DFT results

Calculations on a Zn atom (neighbours O at 1.91, 1.92 and 2.08 Å; nearest metal Ga at 2.82 Å; 1.88 Å from the defect) at an O vacancy (charge +1; the missing O was bonded to 1 In, 1 Ga and 1 Zn; nearest metals In at 1.7 Å, Zn at 1.9 Å, Ga at 2.7 Å, Zn at 2.9 Å and Zn at 3.6 Å) in low-density a-InGaZnO₄ model with ρ = 4.75 g·cm⁻³ with DFT (r2SCAN) (remark: a learned potential made the glass; this form is never the stable one in HSE06) yield a s contribution to the local spin moment in the PAW sphere of 0.049 electrons, a p-orbital spin population in the atom's PAW sphere of 0.049 electrons and a d contribution to the atomic spin moment inside the PAW sphere of 0.007 electrons.
With LAK on r2SCAN geometries, we obtain for an In atom (neighbours O at 2.04, 2.10, 2.11 and 2.19 Å; H at 1.85 Å; nearest metal Zn at 2.91 Å; 1.85 Å from the defect) at interstitial H (charge 0; as H on metal; nearest metals Zn at 1.7 Å, In at 1.8 Å, Zn at 2.7 Å, Ga at 3.3 Å and In at 3.4 Å) in amorphous In-Ga-Zn oxide (In:Ga:Zn = 1:1:2) (remark: a learned potential made the glass; the structure isn't a minimum in HSE06; this form is never the stable one in HSE06) a s contribution to the local spin moment in the PAW sphere of -0.005 electrons, a p-orbital spin population in the atom's PAW sphere of 0.008 electrons and a d contribution to the atomic spin moment inside the PAW sphere of 0.013 electrons.
With DFT (r2SCAN), we obtain for a Ga atom (neighbours O at 1.81, 1.85, 1.90 and 1.92 Å; nearest metal Ga at 2.73 Å; 4.51 Å from the defect) at an O vacancy (charge +1; the missing O was bonded to 1 In and 2 Ga; nearest metals In at 1.7 Å, Ga at 2.0 Å, Ga at 2.0 Å, Ga at 3.6 Å and Ga at 3.8 Å) in amorphous 1:2:1 indium-gallium-zinc oxide (remark: a learned potential made the glass; this form is never the stable one in HSE06) a s contribution to the local spin moment in the PAW sphere of 0.002 electrons, a p-orbital spin population in the atom's PAW sphere of 0.002 electrons and a d contribution to the atomic spin moment inside the PAW sphere of 0.001 electrons.
Calculations on a Zn atom (neighbours O at 1.92, 1.92 and 2.00 Å; nearest metal Ga at 2.62 Å; 4.79 Å from the defect) at an O vacancy holding one H (charge 0; as H on metal; the missing O was bonded to 2 Ga and 1 Zn; nearest metals Zn at 1.8 Å, Ga at 1.8 Å, Ga at 2.4 Å, Ga at 3.0 Å and Ga at 3.3 Å) in a-GaZnO (Ga:Zn = 2:1) with LAK on r2SCAN geometries (remark: a learned potential made the glass; this form is never the stable one in HSE06) yield a s contribution to the local spin moment in the PAW sphere of 0.027 electrons, a p-orbital spin population in the atom's PAW sphere of 0.041 electrons and a d contribution to the atomic spin moment inside the PAW sphere of 0.022 electrons.
With HSE06 on r2SCAN geometries, we obtain for an O atom (neighbours Ga at 1.85 Å (which has 4 O), Ga at 1.88 Å (4 O), In at 2.09 Å (5 O); 2.36 Å from the defect) at interstitial H (charge 0; as H on metal; nearest metals Ga at 2.0 Å, Ga at 2.7 Å, Ga at 2.8 Å, Ga at 3.0 Å and Ga at 3.1 Å) in a-InGaO (In:Ga = 1:2) (remark: a learned potential made the glass; this form is never the stable one in HSE06) a s contribution to the local spin moment in the PAW sphere of 0.005 electrons and a p-orbital spin population in the atom's PAW sphere of 0.038 electrons.
Calculations on a Zn atom (neighbours O at 1.93, 1.98, 2.02 and 2.07 Å; nearest metal Zn at 2.77 Å; 5.26 Å from the defect) at an O vacancy (charge +1; the missing O was bonded to 4 Zn; nearest metals Zn at 1.7 Å, Zn at 1.9 Å, Zn at 2.1 Å, Zn at 2.5 Å and Zn at 3.4 Å) in a-GaZnO (Ga:Zn = 1:5) with LAK on r2SCAN geometries (remark: a learned potential made the glass; this form is never the stable one in HSE06) yield a s contribution to the local spin moment in the PAW sphere of 0.001 electrons, a p-orbital spin population in the atom's PAW sphere of 0.002 electrons and a d contribution to the atomic spin moment inside the PAW sphere of 0.001 electrons.
With LAK on r2SCAN geometries, we obtain for a Zn atom (neighbours O at 1.98, 2.00, 2.02 and 2.04 Å; H at 1.77 Å; nearest metal Zn at 3.00 Å; 1.77 Å from the defect) at an O vacancy holding two H (charge +1; as two H on metals; the missing O was bonded to 4 Zn; nearest metals Zn at 1.7 Å, Zn at 2.0 Å, Zn at 2.5 Å, Zn at 3.2 Å and Zn at 3.5 Å) in a-InZnO (In:Zn = 1:3) (remark: a learned potential made the glass; the structure isn't a minimum in HSE06; this form is never the stable one in HSE06) a s contribution to the local spin moment in the PAW sphere of -0.011 electrons, a p-orbital spin population in the atom's PAW sphere of -0.011 electrons and a d contribution to the atomic spin moment inside the PAW sphere of 0.084 electrons.
Calculations on a Zn atom (neighbours O at 1.90, 1.98 and 1.99 Å; H at 1.80 Å; nearest metal Zn at 2.70 Å; 1.8 Å from the defect) at an O vacancy holding one H (charge 0; as H on metal; the missing O was bonded to 1 In, 1 Ga and 1 Zn; nearest metals Zn at 2.0 Å, Ga at 2.2 Å, In at 2.2 Å, Ga at 3.0 Å and Zn at 3.5 Å) in amorphous In-Ga-Zn oxide (In:Ga:Zn = 2:1:1) with LAK on r2SCAN geometries (remark: a learned potential made the glass; the structure isn't a minimum in HSE06; it may ionize in a larger cell; this form is never the stable one in HSE06) yield a s contribution to the local spin moment in the PAW sphere of 0.007 electrons, a p-orbital spin population in the atom's PAW sphere of 0.013 electrons and a d contribution to the atomic spin moment inside the PAW sphere of 0.005 electrons.
With HSE06 on r2SCAN geometries, we obtain for a Zn atom (neighbours O at 1.85, 1.95 and 1.96 Å; nearest metal Ga at 3.01 Å; 2.14 Å from the defect) at an O vacancy (charge +1; the missing O was bonded to 1 Ga and 2 Zn; nearest metals Ga at 1.7 Å, Zn at 2.0 Å, Zn at 2.1 Å, Zn at 2.9 Å and Zn at 3.8 Å) in a-GaZnO (Ga:Zn = 1:1) (remark: a learned potential made the glass; this form is never the stable one in HSE06) a s contribution to the local spin moment in the PAW sphere of 0.001 electrons, a p-orbital spin population in the atom's PAW sphere of 0.011 electrons and a d contribution to the atomic spin moment inside the PAW sphere of 0.012 electrons.
With DFT (r2SCAN), we obtain for an H atom (neighbours Zn at 1.63 Å (which has 3 O), Zn at 1.76 Å (4 O); nearest O at 2.37 and 2.42 Å) at interstitial H (charge 0; as H on metal; nearest metals Zn at 1.6 Å, Zn at 1.8 Å, Zn at 2.4 Å, Zn at 3.2 Å and Zn at 3.3 Å) in amorphous 5:1:6 indium-gallium-zinc oxide (remark: a learned potential made the glass; the structure isn't a minimum in HSE06; this form is never the stable one in HSE06) a s contribution to the local spin moment in the PAW sphere of 0.079 electrons.
With HSE06 on r2SCAN geometries, we obtain for an H atom (neighbours In at 1.85 Å (which has 4 O), In at 1.94 Å (4 O); nearest O at 2.70 and 2.71 Å) at an O vacancy holding one H (charge 0; as H on metal; the missing O was bonded to 3 In; nearest metals In at 1.9 Å, In at 2.1 Å, Ga at 3.2 Å, In at 3.3 Å and In at 3.5 Å) in a-InGaO (In:Ga = 1:1) (remark: a learned potential made the glass; it may ionize in a larger cell; this form is never the stable one in HSE06) a s contribution to the local spin moment in the PAW sphere of 0.001 electrons.
Calculations on an In atom (neighbours O at 2.08, 2.12, 2.19, 2.19, 2.22 and 2.29 Å; nearest metal In at 3.01 Å; 4.08 Å from the defect) at interstitial H (charge 0; as H on metal; nearest metals In at 2.0 Å, In at 2.1 Å, Zn at 3.1 Å, In at 3.2 Å and In at 3.5 Å) in a-InZnO (In:Zn = 5:1) with LAK on r2SCAN geometries (remark: a learned potential made the glass; the structure isn't a minimum in HSE06; this form is never the stable one in HSE06) yield a s contribution to the local spin moment in the PAW sphere of -0.003 electrons, a p-orbital spin population in the atom's PAW sphere of 0.000 electrons and a d contribution to the atomic spin moment inside the PAW sphere of 0.006 electrons.
With HSE06 on r2SCAN geometries, we obtain for an H atom (neighbours Zn at 1.69 Å (which has 3 O), Zn at 1.76 Å (4 O); nearest O at 2.41 and 2.55 Å) at an O vacancy holding one H (charge 0; as H on metal; the missing O was bonded to 1 In and 2 Zn; nearest metals In at 1.7 Å, Zn at 2.2 Å, Zn at 2.5 Å, Zn at 2.6 Å and Zn at 3.1 Å) in a-InZnO (In:Zn = 1:5) (remark: a learned potential made the glass; this form is never the stable one in HSE06) a s contribution to the local spin moment in the PAW sphere of 0.015 electrons.
With HSE06 on r2SCAN geometries, we obtain for an O atom (neighbours Ga at 1.80 Å (which has 4 O), Ga at 1.83 Å (3 O); 2.72 Å from the defect) at an O vacancy holding one H (charge 0; as H on metal; the missing O was bonded to 3 Ga; nearest metals Ga at 1.7 Å, Ga at 1.9 Å, Ga at 2.1 Å, Ga at 3.4 Å and Ga at 3.5 Å) in a-GaZnO (Ga:Zn = 5:1) (remark: a learned potential made the glass; it may ionize in a larger cell; this form is never the stable one in HSE06) a s contribution to the local spin moment in the PAW sphere of 0.015 electrons and a p-orbital spin population in the atom's PAW sphere of 0.072 electrons.
Calculations on a Zn atom (neighbours O at 2.00, 2.01, 2.03, 2.31, 2.33 and 2.45 Å; nearest metal Zn at 2.81 Å; 4.63 Å from the defect) at an O vacancy (charge +1; the missing O was bonded to 2 In and 1 Zn; nearest metals Zn at 1.7 Å, In at 1.8 Å, In at 2.3 Å, In at 3.3 Å and Zn at 3.6 Å) in a-InZnO (In:Zn = 1:2) with HSE06 on r2SCAN geometries (remark: a learned potential made the glass; this form is never the stable one in HSE06) yield a s contribution to the local spin moment in the PAW sphere of 0.001 electrons, a p-orbital spin population in the atom's PAW sphere of 0.001 electrons and a d contribution to the atomic spin moment inside the PAW sphere of 0.001 electrons.
With LAK on r2SCAN geometries, we obtain for a Ga atom (neighbours O at 1.87, 1.88, 1.90 and 1.90 Å; nearest metal Zn at 2.89 Å; 4.84 Å from the defect) at an O vacancy holding one H (charge 0; as H on metal; the missing O was bonded to 3 Ga; nearest metals Ga at 1.9 Å, Ga at 1.9 Å, Ga at 2.0 Å, Ga at 3.3 Å and Ga at 3.3 Å) in amorphous In-Ga-Zn oxide (In:Ga:Zn = 1:3:2) (remark: a learned potential made the glass; it may ionize in a larger cell; this form is never the stable one in HSE06) a s contribution to the local spin moment in the PAW sphere of 0.006 electrons, a p-orbital spin population in the atom's PAW sphere of 0.005 electrons and a d contribution to the atomic spin moment inside the PAW sphere of 0.002 electrons.
Calculations on an O atom (neighbours Ga at 1.84 Å (which has 4 O), Ga at 1.91 Å (5 O), Ga at 1.96 Å (3 O); 3.28 Å from the defect) at an O vacancy (charge +1; the missing O was bonded to 3 Ga; nearest metals Ga at 1.7 Å, Ga at 2.5 Å, Ga at 2.6 Å, Ga at 3.6 Å and Ga at 3.6 Å) in Ga₂O₃ in the amorphous state with DFT (r2SCAN) (remark: a learned potential made the glass; this form is never the stable one in HSE06) yield a s contribution to the local spin moment in the PAW sphere of 0.009 electrons and a p-orbital spin population in the atom's PAW sphere of 0.046 electrons.
With HSE06 on r2SCAN geometries, we obtain for an O atom (neighbours Ga at 1.83 Å (which has 3 O), In at 2.13 Å (5 O), In at 2.31 Å (5 O); 2.75 Å from the defect) at an O vacancy (charge +1; the missing O was bonded to 1 Ga and 2 Zn; nearest metals Ga at 1.8 Å, Zn at 2.0 Å, Zn at 2.2 Å, In at 2.9 Å and Ga at 3.4 Å) in amorphous 5:1:3 indium-gallium-zinc oxide (remark: a learned potential made the glass; this form is never the stable one in HSE06) a s contribution to the local spin moment in the PAW sphere of 0.004 electrons and a p-orbital spin population in the atom's PAW sphere of 0.053 electrons.
Calculations on an In atom (neighbours O at 2.08, 2.11, 2.12 and 2.18 Å; nearest metal Zn at 2.96 Å; 2.19 Å from the defect) with the most spin in its sphere at an O vacancy holding one H (charge 0; as H on metal; the missing O was bonded to 1 In, 1 Ga and 1 Zn; nearest metals Zn at 1.9 Å, Ga at 1.9 Å, In at 2.2 Å, Ga at 3.3 Å and Ga at 3.8 Å) in amorphous 3:2:1 indium-gallium-zinc oxide with HSE06 on r2SCAN geometries (remark: a learned potential made the glass; this form is never the stable one in HSE06) yield a s contribution to the local spin moment in the PAW sphere of 0.081 electrons, a p-orbital spin population in the atom's PAW sphere of 0.058 electrons and a d contribution to the atomic spin moment inside the PAW sphere of 0.011 electrons.
Calculations on a Zn atom (neighbours O at 1.93, 2.01, 2.03, 2.11 and 2.38 Å; H at 1.89 Å; nearest metal Zn at 2.76 Å; 1.89 Å from the defect) at interstitial H (charge 0; as H on metal; nearest metals Zn at 1.8 Å, Zn at 1.9 Å, Zn at 2.4 Å, In at 2.6 Å and In at 2.9 Å) in amorphous In-Zn oxide (In:Zn = 2:1) with HSE06 on r2SCAN geometries (remark: a learned potential made the glass; the structure isn't a minimum in HSE06; this form is never the stable one in HSE06) yield a s contribution to the local spin moment in the PAW sphere of -0.007 electrons, a p-orbital spin population in the atom's PAW sphere of 0.000 electrons and a d contribution to the atomic spin moment inside the PAW sphere of 0.043 electrons.
Calculations on an H atom (no metal; nearest O at 2.12 and 2.59 Å) with the most spin in its sphere at interstitial H (charge 0; as unbonded H; nearest metals Ga at 2.2 Å, Ga at 2.9 Å, Ga at 3.0 Å, Ga at 3.1 Å and Ga at 3.1 Å) in amorphous In-Ga oxide (In:Ga = 1:5) with LAK on r2SCAN geometries (remark: a learned potential made the glass; this form is never the stable one in HSE06) yield a s contribution to the local spin moment in the PAW sphere of 0.327 electrons.
With LAK on r2SCAN geometries, we obtain for a Ga atom (neighbours O at 1.85, 1.86 and 1.87 Å; nearest metal Zn at 2.90 Å; 1.76 Å from the defect) with the most spin in its sphere at an O vacancy holding one H (charge 0; as H on metal; the missing O was bonded to 1 Ga and 2 Zn; nearest metals Ga at 1.8 Å, Zn at 1.9 Å, Zn at 2.1 Å, Zn at 3.2 Å and Zn at 3.2 Å) in amorphous 1:1:4 indium-gallium-zinc oxide (remark: a learned potential made the glass; this form is never the stable one in HSE06) a s contribution to the local spin moment in the PAW sphere of 0.103 electrons, a p-orbital spin population in the atom's PAW sphere of 0.110 electrons and a d contribution to the atomic spin moment inside the PAW sphere of 0.005 electrons.
Calculations on an H atom (neighbours Ga at 1.62 Å (which has 3 O), Ga at 1.81 Å (4 O); nearest O at 2.55 and 2.64 Å; H at 2.25 Å) at an O vacancy holding two H (charge +1; as two H on metals; the missing O was bonded to 3 Ga and 1 Zn; nearest metals Ga at 1.8 Å, Ga at 2.0 Å, Ga at 2.4 Å, Zn at 2.5 Å and Ga at 3.5 Å) in amorphous 1:4:1 indium-gallium-zinc oxide with DFT (r2SCAN) (remark: a learned potential made the glass; the structure isn't a minimum in HSE06; this form is never the stable one in HSE06) yield a s contribution to the local spin moment in the PAW sphere of 0.007 electrons.
With DFT (r2SCAN), we obtain for an O atom (neighbours In at 2.14 Å (which has 5 O), In at 2.22 Å (5 O), In at 2.32 Å (4 O), In at 2.33 Å (6 O); 2.74 Å from the defect) at an O vacancy (charge +1; the missing O was bonded to 1 In and 3 Zn; nearest metals In at 2.1 Å, Zn at 2.2 Å, Zn at 2.5 Å, Zn at 2.7 Å and Zn at 3.3 Å) in amorphous In-Ga-Zn oxide (In:Ga:Zn = 3:1:1) (remark: a learned potential made the glass; it may ionize in a larger cell; this form is never the stable one in HSE06) a s contribution to the local spin moment in the PAW sphere of 0.012 electrons and a p-orbital spin population in the atom's PAW sphere of 0.038 electrons.